DFT results

## gaseous Sc(OH)(OiPr)2⁺, doublet, cation of: hydroxodiisopropoxoscandium
ωB97X-D3(BJ) results
zero-point vibrational energy: 5.667 eV

## gaseous Cr(CO)4(CNMe)⁻, doublet, anion of: tetracarbonyl(methyl isocyanide)chromium
ωB97X-D3(BJ) results
zero-point vibrational energy: 2.196 eV